Computed values

Ga3PAsSb [Imm2]
functional: PBEsol on HSE06 bands with spin–orbit coupling
electron mobility averaged over all directions at 300 K: 6693 cm2/V·s
direction-averaged hole drift mobility at 300 K: 1265 cm2/V·s

ScAlN2 [R-3m], +4.5% shear strain between [1-100] and [11-20]
functional: PBEsol on HSE06 bands with spin–orbit coupling
electron mobility averaged over all directions at 300 K: 494.9 cm2/V·s
direction-averaged hole drift mobility at 300 K: 337.4 cm2/V·s

ordered Mg0.5Zn0.5O [R-3m], [0001]–[11-20] shear strain: +1.8%
functional: PBEsol on HSE06 bands with spin–orbit coupling
electron mobility averaged over all directions at 300 K: 224.5 cm2/V·s

B2NP [I-42d], -3.6% biaxial strain parallel to (001)
functional: PBEsol on HSE06 bands with spin–orbit coupling
electron mobility averaged over all directions at 300 K: 1090 cm2/V·s
electron mobility perpendicular to the strained plane at 300 K: 1590 cm2/V·s
direction-averaged hole drift mobility at 300 K: 308.6 cm2/V·s
300 K average hole mobility in the plane of the applied strain: 286.5 cm2/V·s